{"formula": "NaAuGe", "sg": "Imm2", "case": "neutral missing Ge atom, 24-atom supercell", "xc": "HSE06", "average DOS within approximately ±0.4 eV of the Fermi level [states/eV per atom]": 0.253}
{"formula": "MoCoNi2", "sg": "I4/mmm", "case": "(100) surface, 8.7 Å film", "xc": "r2SCAN", "vacuum work function [eV]": 4.72}
{"formula": "Zr2IrCo", "sg": "R-3m", "case": "neutral missing Ir atom, vs. pure elements, 32 atoms/cell", "xc": "PBEsol", "defect formation enthalpy ΔH_f [eV]": 2.09}
{"formula": "delafossite CuAlO2", "sg": "R-3m", "case": "Ga substituting for Cu, 1 in 7", "xc": "r2SCAN+D3(BJ)-ATM", "substitution energy [eV]": 0.45}
{"formula": "Sc3InGa4O12", "sg": "C2/m", "xc": "PBEsol", "atomic volume [Å³ per atom]": 11.1}
{"formula": "CoCr2Te4", "sg": "C2/m", "case": "(001) face, film thickness 11.6 Å", "xc": "r2SCAN", "mean nearest-neighbour distance [Å]": 2.642, "vertical distance between the film's topmost and bottommost nuclei [Å]": 11.12, "smallest interatomic separation [Å]": 2.566}
{"formula": "AgHS", "sg": "Aem2", "xc": "HSE06+D3", "m_e* [m_e]": 0.51}
{"formula": "SrTiO3", "sg": "P21/m", "case": "(010) face, film thickness 3.8 Å", "xc": "WC", "remark": "doubtful: it includes the strain energy of another functional's geometry", "surface energy γ [J m⁻²]": 0.81}
{"formula": "RbAgAu2Se2", "sg": "C2/m", "xc": "vdW-DF", "remark": "doubtful: it relaxed to a cell whose proportions differ from the given one's by over 8%", "E_form [eV atom⁻¹]": -0.46}
{"formula": "Mg4Au2Sn", "sg": "R-3m", "xc": "PBEsol", "E_form [eV atom⁻¹]": -0.39}
{"formula": "Y5P4S", "sg": "I4/m", "case": "(100) face, film thickness 8.8 Å", "xc": "TASK", "average DOS within approximately ±0.2 eV of the Fermi level [states/eV per atom]": 0.207}
{"formula": "Ca5CoO6", "sg": "C2/m", "case": "neutral Ca self-interstitial, 36-atom supercell", "xc": "HISS", "calculated HOMO-LUMO gap [eV]": 3.702, "total spin magnetic moment of the cell [Bohr magnetons]": 7, "maximum local spin moment [Bohr magnetons]": 2.736}